Simulation summary

KLaTi2O6 [Fm-3m]
functional: GW (G0W0@PBE)
calculated bandgap energy: 3.15 eV

PdAuAg6 [P4/mmm]
functional: rVV10
remark: doubtful: it includes the strain energy of another functional's geometry
ΔEf: -0.04 eV atom⁻¹

KMg2Ga [F-43m]
functional: rVV10
V/N: 26.6 A^3/atom

Fe2Pt3Ni3 [Pmm2], +2.4% biaxial strain in the (001) plane, other dimensions held
functional: GGA-PBEsol
remark: doubtful
DOS within ~0.2 eV of EF: 0.770 states/eV per atom